At the r²SCAN+rVV10 level, the (110) tetragonal AlGa₂Ni₃ surface [P4/mmm] (6.1 Å thick film) shows an average DOS within approximately ±0.2 eV of the Fermi level of 0.591 states/eV per atom.
According to PET-OMAD-S+D3(BJ) (machine-learned potential), monoclinic CaP₄ [P2₁/c] has a volume per atom of 22 Å^3/atom.
At the HSE06+D3(BJ) level, TiHf2TaSe8 [P2/m] shows a ΔE_f of -1.3 eV atom⁻¹.
At the rVV10 level, a (0001)-cut slab of IrRu₂O₆ (~8 Å thick ({111} of the parent cubic lattice), outermost O replaced by Se) shows an electron work function of 5.2 eV.